Computed values

Crystal, System, Method, Remark, Result
CH3OH(ads) → CH2OH(ads) + H(ads) on MeCp-covered Ir(211) (1.6 MeCp/nm²), slab area 1.82 × 10⁻¹⁴ cm² per cell, harmonic transition-state theory on r2SCAN+rVV10//rev-vdW-DF2, the same calculation in rev-vdW-DF2 missed its lab check on clean surfaces' barriers, "log10(kf/s⁻¹) at 200 °C 8.1; log10(kf/s⁻¹) at 300 °C 8.9; log10(kf/s⁻¹) at 400 °C 9.4; common logarithm of the rate constant of the back reaction in s⁻¹ per site, at 300 °C and unit coverages 1.1"
reaction Al(CH3CH(CH2)CH3)2* + Ni(tmeda)Cl2* → Al(CH3CH(CH2)CH3)2Cl* + Ni(tmeda)Cl* on Al-terminated NiAl(100), tmeda: tetramethylethylenediamine, harmonic transition-state theory on RPBE//rev-vdW-DF2, "the saddle has no imaginary mode on a rigid slab; the barrier may be far too high, as the path may not begin at the reactant's lowest pose", "log10 of the forward rate coefficient in s⁻¹ per surface site at 200 °C, for unit coverages of the reactants 6.8; log10 of the forward rate coefficient in s⁻¹ per surface site at 300 °C, for unit coverages of the reactants 8.1; log10 of the forward rate coefficient in s⁻¹ per surface site at 400 °C, for unit coverages of the reactants 9.0; common logarithm of the rate constant of the back reaction in s⁻¹ per site, at 300 °C and unit coverages 7.5"
surface reaction SiCl2OCH3* → CH3O* + SiCl2* on the Si termination of HfSi(210) indexed with b < c < a, -, harmonic transition-state theory on RPBE//rev-vdW-DF2, -, "log10(kf/s⁻¹) at 200 °C 8.1; log10(kf/s⁻¹) at 300 °C 9.1; log10(kf/s⁻¹) at 400 °C 9.7; common logarithm of the rate constant of the back reaction in s⁻¹ per site, at 300 °C and unit coverages 8.2"
SiH(CH3)3* dissociation to Si(CH3)3* + H* on F/Ru(0001) with 11.8 F atoms/nm², slab area 1.02 × 10⁻¹⁴ cm² per cell, harmonic transition-state theory on rev-vdW-DF2, "this method missed its lab check on clean surfaces' barriers; the barrier may be too high, as the path starts above the reactants' lowest state; may be too fast, as any rise to the separated fragments isn't counted", log10(kf/s⁻¹) at 200 °C 1.5; log10(kf/s⁻¹) at 300 °C 3.5; log10(kf/s⁻¹) at 400 °C 4.9
N2H4(ads) → NH2NH(ads) + H(ads) on Mo(110) at a CO precoverage of 7.1 nm⁻², slab area 1.12 × 10⁻¹⁴ cm² per cell, harmonic transition-state theory on r2SCAN+rVV10//rev-vdW-DF2, the same calculation in rev-vdW-DF2 missed its lab check on clean surfaces' barriers, "log10(kf/s⁻¹) at 200 °C 2.6; log10(kf/s⁻¹) at 300 °C 4.5; log10(kf/s⁻¹) at 400 °C 5.8; common logarithm of the rate constant of the back reaction in s⁻¹ per site, at 300 °C and unit coverages -2.7"
reaction Al(MeCp)(CH3)2* → Al(CH3)2* + (MeCp)* on Al-terminated D023-ZrAl3(110), -, harmonic transition-state theory on RPBE//rev-vdW-DF2, "no saddle, as the path falls straight to the products", "log10(kf/s⁻¹) at 200 °C 12.3; log10(kf/s⁻¹) at 300 °C 12.4; log10(kf/s⁻¹) at 400 °C 12.4; common logarithm of the rate constant of the back reaction in s⁻¹ per site, at 300 °C and unit coverages 6.1; reactive sticking coefficient at 300 °C (log10) -6.2"
the reaction Rh(EtCp)(CO)2* → Rh(CO)2* + (EtCp)* on Rh(111) precovered with 10.2 H per nm², 1.57 nm² cell, harmonic transition-state theory on optB88-vdW//rev-vdW-DF2, "the same calculation in rev-vdW-DF2 missed its lab check on clean surfaces' barriers; DFT didn't follow the whole path; may be too fast, as any rise to the separated fragments isn't counted", "log10(kf/s⁻¹) at 200 °C 6.0; log10(kf/s⁻¹) at 300 °C 7.3; log10(kf/s⁻¹) at 400 °C 8.2; log10(sr) at 300 °C, with sr the reactive sticking coefficient without blocking by the layer 0.0"
SiCl2CH3* → CH3* + SiCl2* on the Mo/Si-terminated tetragonal MoSi2(110) surface, -, harmonic transition-state theory on rev-vdW-DF2, this method missed its lab check on barriers, "log10(kf/s⁻¹) at 200 °C -1.7; log10(kf/s⁻¹) at 300 °C 0.9; log10(kf/s⁻¹) at 400 °C 2.7; common logarithm of the rate constant of the back reaction in s⁻¹ per site, at 300 °C and unit coverages 6.7"
SiHI2(ads) → SiI2(ads) + H(ads) on Ti5Si3(0001) with mixed Si/Ti termination, -, harmonic transition-state theory on optB88-vdW//rev-vdW-DF2, the same calculation in rev-vdW-DF2 missed its lab check on barriers; the program warned about an electronic state, "log10(kf/s⁻¹) at 200 °C 10.1; log10(kf/s⁻¹) at 300 °C 10.7; log10(kf/s⁻¹) at 400 °C 11.1; common logarithm of the rate constant of the back reaction in s⁻¹ per site, at 300 °C and unit coverages 2.4"
reaction Ni(CH2CHCH2)(Cp)* → Ni(CH2CHCH)(Cp)* + H* on Ni-terminated δ-Ni2Si(100) (axes b < a < c) precovered with 22.9 Ni per nm², slab area 1.05 × 10⁻¹⁴ cm² per cell, harmonic transition-state theory on rev-vdW-DF2, "this method missed its lab check on clean surfaces' barriers; an adsorbate's ring lies on the surface, and has nearly left its metal; an adsorbed state may be short-lived; the barrier may be too high, as the path starts above the reactants' lowest state; the program warned about an electronic state; may be too fast, as any rise to the separated fragments isn't counted", log10(kf/s⁻¹) at 200 °C 9.8; log10(kf/s⁻¹) at 300 °C 10.2; log10(kf/s⁻¹) at 400 °C 10.6
the reaction AlClI2* → AlClI* + I* on Al-terminated Ni2Al3(10-11), -, harmonic transition-state theory on optB88-vdW//rev-vdW-DF2, the same calculation in rev-vdW-DF2 missed its lab check on barriers, "log10(kf/s⁻¹) at 200 °C 10.1; log10(kf/s⁻¹) at 300 °C 10.6; log10(kf/s⁻¹) at 400 °C 11.0; common logarithm of the rate constant of the back reaction in s⁻¹ per site, at 300 °C and unit coverages 9.7; reactive sticking coefficient at 300 °C (log10) 0.0"
SiF2I2(ads) → SiFI2(ads) + F(ads) on CoSi2(110) with mixed Co/Si termination, -, harmonic transition-state theory on RPBE//rev-vdW-DF2, "the path may rise further; only an estimate, as no saddle converged; the reactant is unbound in this method, so this means little", log10(kf/s⁻¹) at 200 °C 11.0; log10(kf/s⁻¹) at 300 °C 11.2; log10(kf/s⁻¹) at 400 °C 11.3
the reaction AlHCl2* → AlHCl* + Cl* on Al/Cu-terminated η2-CuAl(001) (axes b < c < a), -, harmonic transition-state theory on r2SCAN+rVV10//rev-vdW-DF2, the same calculation in rev-vdW-DF2 missed its lab check on barriers, "log10(kf/s⁻¹) at 200 °C 7.3; log10(kf/s⁻¹) at 300 °C 8.3; log10(kf/s⁻¹) at 400 °C 9.0; common logarithm of the rate constant of the back reaction in s⁻¹ per site, at 300 °C and unit coverages 8.9; reactive sticking coefficient at 300 °C (log10) 0.0"
formation of MoNF4* and HF* from MoNF5* and H* on the (001) facet of β-Mo2N terminated by both molybdenum and nitrogen, -, harmonic transition-state theory on r2SCAN+rVV10//rev-vdW-DF2, "the same calculation in rev-vdW-DF2 missed its lab check on barriers; may include the slab's own magnetism; the program warned about an electronic state; the path's real top is probably higher; only an estimate, as no saddle converged", "log10 of the forward rate coefficient in s⁻¹ per surface site at 200 °C, for unit coverages of the reactants -2.9; log10 of the forward rate coefficient in s⁻¹ per surface site at 300 °C, for unit coverages of the reactants -0.2; log10 of the forward rate coefficient in s⁻¹ per surface site at 400 °C, for unit coverages of the reactants 1.8; common logarithm of the rate constant of the back reaction in s⁻¹ per site, at 300 °C and unit coverages 2.1"
bond scission in adsorbed CH3N(CH2)CHC(CH2)O yielding CH3N(CH)CHC(CH2)O* + H* on the Ni/Si termination of NiSi(010) (Miller indices for b < a < c), -, harmonic transition-state theory on r2SCAN+rVV10//rev-vdW-DF2, the same calculation in rev-vdW-DF2 missed its lab check on barriers, "log10(kf/s⁻¹) at 200 °C 0.7; log10(kf/s⁻¹) at 300 °C 2.9; log10(kf/s⁻¹) at 400 °C 4.5; common logarithm of the rate constant of the back reaction in s⁻¹ per site, at 300 °C and unit coverages 4.0"
the reaction TaF5* → TaF4* + F* on Al-terminated Al3Ta(110) precovered with 5.0 C2H5 per nm², 1.4 nm² cell, harmonic transition-state theory on optB88-vdW//rev-vdW-DF2, "the same calculation in rev-vdW-DF2 missed its lab check on clean surfaces' barriers; the layer rearranges into a higher form than its reference, and a lower one may exist; may be too fast, as any rise to the separated fragments isn't counted", "log10(kf/s⁻¹) at 200 °C 10.8; log10(kf/s⁻¹) at 300 °C 11.1; log10(kf/s⁻¹) at 400 °C 11.3; log10(sr) at 300 °C, with sr the reactive sticking coefficient without blocking by the layer -0.4"
Si3H8* + F* → SiH3SiH2SiH2* + HF* on Si-terminated TaSi2(10-12) with a F precoverage of 15.7 per nm², slab area 1.53 × 10⁻¹⁴ cm² per cell, harmonic transition-state theory on optB88-vdW//rev-vdW-DF2, "the same calculation in rev-vdW-DF2 missed its lab check on clean surfaces' barriers; the surface itself rearranges; the layer rearranges into a lower form than its reference; an adsorbed state may be short-lived; it may split as it lands; the layer rearranges into a higher form than its reference, and a lower one may exist; the layer has a lower arrangement that the search missed; the barrier may be far too high, as the path may not begin at the reactant's lowest pose; the search may have missed a lower arrangement of the layer; may include a further rebuilding of the surface", "log10 of the forward rate coefficient in s⁻¹ per surface site at 200 °C, for unit coverages of the reactants -25.0; log10 of the forward rate coefficient in s⁻¹ per surface site at 300 °C, for unit coverages of the reactants -18.5; log10 of the forward rate coefficient in s⁻¹ per surface site at 400 °C, for unit coverages of the reactants -13.9"
the reaction Ti(CH3CH(CH3)O)4* → Ti(CH3CH(CH3)O)3(CH3C(CH3)O)* + H* on Si-terminated C54-TiSi2(111) precovered with 8.8 Si per nm², 1.82 nm² cell, harmonic transition-state theory on r2SCAN+rVV10//rev-vdW-DF2, "the same calculation in rev-vdW-DF2 missed its lab check on clean surfaces' barriers; the barrier may be too high, as the path starts above the reactants' lowest state; the search may have missed a lower arrangement of the layer; may be too fast, as any rise to the separated fragments isn't counted", log10(kf/s⁻¹) at 200 °C -3.4; log10(kf/s⁻¹) at 300 °C -0.5; log10(kf/s⁻¹) at 400 °C 1.5; reactive sticking coefficient at 300 °C (log10) -4.6
reaction Ni(CH2CHCH2)2* → Ni(CH2CHCH2)(CH2CHCH)* + H* on Si-terminated NiSi2(111) precovered with 5.2 CH2CHCH2 per nm², slab area 1.15 × 10⁻¹⁴ cm² per cell, harmonic transition-state theory on optB88-vdW//rev-vdW-DF2, "the same calculation in rev-vdW-DF2 missed its lab check on clean surfaces' barriers; the surface itself rearranges; it may split as it lands; the layer has a lower arrangement that the search missed; the layer rearranges into a higher form than its reference, and a lower one may exist; the search may have missed a lower arrangement of the layer; may be too fast, as any rise to the separated fragments isn't counted", log10(kf/s⁻¹) at 200 °C -8.7; log10(kf/s⁻¹) at 300 °C -5.4; log10(kf/s⁻¹) at 400 °C -3.1
the reaction SiH3CH3* → SiH2CH3* + H* on Si-terminated Mo3Si(110) precovered with 17.0 O per nm², 1.35 nm² cell, harmonic transition-state theory on optB88-vdW//rev-vdW-DF2, "the same calculation in rev-vdW-DF2 missed its lab check on clean surfaces' barriers; the surface itself rearranges; the layer rearranges into a lower form than its reference; it may split as it lands; the layer has a lower arrangement that the search missed; counts from the reactant's rearranged layer; the top may be too high, as its layer is in a higher form than the reactant's; the search may have missed a lower arrangement of the layer; may include a further rebuilding of the surface", log10(kf/s⁻¹) at 200 °C 2.9; log10(kf/s⁻¹) at 300 °C 4.6; log10(kf/s⁻¹) at 400 °C 5.8
the reaction RuCl2* + H* → RuCl* + HCl* on Al/Ru-terminated RuAl(110), -, harmonic transition-state theory on rev-vdW-DF2, "this method missed its lab check on barriers; the barrier may be too low, as DFT didn't follow the whole path; the saddle is mainly another motion than the bond's breaking", "log10 of the forward rate coefficient in s⁻¹ per surface site at 200 °C, for unit coverages of the reactants -8.1; log10 of the forward rate coefficient in s⁻¹ per surface site at 300 °C, for unit coverages of the reactants -4.1; log10 of the forward rate coefficient in s⁻¹ per surface site at 400 °C, for unit coverages of the reactants -1.4; common logarithm of the rate constant of the back reaction in s⁻¹ per site, at 300 °C and unit coverages 6.6"
cleavage of COOH* into CO2* and H* on the Al/Cu-terminated (101) surface of θ-phase CuAl2, -, harmonic transition-state theory on r2SCAN+rVV10//rev-vdW-DF2, the same calculation in rev-vdW-DF2 missed its lab check on barriers, "log10(kf/s⁻¹) at 200 °C 3.9; log10(kf/s⁻¹) at 300 °C 5.5; log10(kf/s⁻¹) at 400 °C 6.6; common logarithm of the rate constant of the back reaction in s⁻¹ per site, at 300 °C and unit coverages 2.1"
"SiH3N(CH3)2(ad) → SiH2N(CH3)2(ad) + H(ad) on RuSi(110) (CsCl prototype, Ru/Si-terminated) with CO precoverage 6.2 nm⁻²", slab area 0.97 × 10⁻¹⁴ cm² per cell, harmonic transition-state theory on rev-vdW-DF2, "this method missed its lab check on clean surfaces' barriers; the surface itself rearranges; an adsorbed state may be short-lived; may be too fast, as any rise to the separated fragments isn't counted", log10(kf/s⁻¹) at 200 °C 7.1; log10(kf/s⁻¹) at 300 °C 8.1; log10(kf/s⁻¹) at 400 °C 8.9
the reaction ZrBr4* + SiI3* → ZrBr3* + SiBrI3* on Si-terminated ZrSi2(021) (axes c < a < b), -, harmonic transition-state theory on r2SCAN+rVV10//rev-vdW-DF2, "the same calculation in rev-vdW-DF2 missed its lab check on barriers; only an estimate, as no saddle converged", "log10 of the forward rate coefficient in s⁻¹ per surface site at 200 °C, for unit coverages of the reactants 2.8; log10 of the forward rate coefficient in s⁻¹ per surface site at 300 °C, for unit coverages of the reactants 4.8; log10 of the forward rate coefficient in s⁻¹ per surface site at 400 °C, for unit coverages of the reactants 6.2"